Calculated properties

compound; space group; system; functional; result
orthorhombic CdSbS2Cl(001) surface; Pnma, #62; 12.8 Å slab; HSE; theoretical energy gap 1.64 eV
tetragonal In3P2Sb; I-4m2, #119; -; GGA-PBEsol; ΔEf -0.12 eV/atom
trigonal ScCu2InO4; P-3m1, #164; -; HSE; theoretical minimum direct band gap 3.251 eV
monoclinic TiSn2S6; C2/m, #12; -; r²SCAN; theoretical minimum direct band gap 0.936 eV